DFT results

| Formula | Symmetry | Case | Functional | Remark | Result |
|---|---|---|---|---|---|
| Sr5Ga2Sn | Fmmm | neutral Sr vacancy (8-fold site), 32-atom cell, from the pure elements | PET-OMat-S (machine-learned potential) | - | formation energy 1.44 eV |
| orthorhombic intermetallic UPb2(100) surface | Cmmm | 6.7 Å thick film | DFT-LDA | - | net spin moment 0.38 μ_B/atom |
| BaBi3 | Pm-3m | (311) surface, 6.1 Å film | r2SCAN+SOC | - | electronic density of states near the Fermi level (within about 0.2 eV) 0.418 states/eV per atom |
| trigonal Ti4Si2CN | P-3m1 | neutral Ti vacancy (next to 3 N), 32-site supercell, all Δμ = 0 relative to the elemental phases | r2SCAN+D3(BJ) | doubtful | formation energy 3.44 eV |
| monoclinic SnSi3C2Ge2 | C2 | Sb on the Si site (site 1 of 2), 1 of 18 replaced | AM05 | - | theoretical largest spacing between adjacent energy levels near the Fermi level 0.336 eV; theoretical HOMO-LUMO gap 0.000 eV |
| monoclinic MnBiS2Br | C2/m | neutral S vacancy (4-fold site), calculated in a cell of 30 atoms | DFT-LDA | not the ground state | M_tot per cell 30 Bohr magnetons; maximum local spin moment 4.271 Bohr magnetons |
| rhombohedral intermetallic Sc4Ag2CuAl(11-20) surface | R-3m | 7.1 Å thick film | HSE | - | electronic density of states near the Fermi level (within about 0.2 eV) 0.648 states/eV per atom |
| tetragonal intermetallic Sr2IrCu3Ga4 | P-4m2 | neutral Ir self-interstitial, 30-site supercell, all Δμ = 0 relative to the elemental phases | GGA-PBEsol | - | formation energy 0.87 eV |
| cubic MgV4S8 (magnesium vanadium sulfide) | F-43m | (001) face, 14.6 Å thick film | r²SCAN | - | surface energy σ 0.32 J/m^2 |
| Ta2WMn | Pmma | (001) surface, 8.8 Å film | r2SCAN+rVV10 | - | electron work function 5.00 eV |
| orthorhombic intermetallic MnPt4Zn3 | Pmmm | - | PET-OMat-S (machine-learned potential) | - | VRH shear modulus G 63.38 GPa; VRH-averaged elastic modulus E 169.0 GPa; Γ-point frequency of the computational cell's topmost phonon branch 213.5 cm⁻¹; VRH Poisson's ratio 0.334; polycrystalline longitudinal elastic wave velocity vl 4.177 km/s; S-wave velocity of the polycrystalline material 2.088 km/s |
| β-Na2ThF6(10-10) surface | - | 10.4 Å thick film | HSE | - | theoretical direct band gap 8.620 eV |
| rhombohedral intermetallic Sr2PdAl(11-20) surface | R3m | 13.1 Å thick film | HSE03 | - | electron work function 2.84 eV |
| YHfGe | P4/nmm | Ti substituting for Hf, 1 in 8 | r2SCAN+SOC | - | energy of substitution -0.10 eV |
| hexagonal ditantalum nitride | P-31m | Sr on the Ta site, 1 of 18 replaced | r²SCAN | - | electronic density of states near the Fermi level (within about 0.4 eV) 0.307 states/eV per atom |
| Mg2NiGa3 | - | (010) film, about 8 Å thick (on the ordered crystal's own axes) | GGA-PBEsol | - | cell parameter a 5.403 Å; b-axis length 8.270 Å; mean distance to the closest neighbouring atom 2.587 Å; vertical distance between the top and bottom atoms 7.322 Å |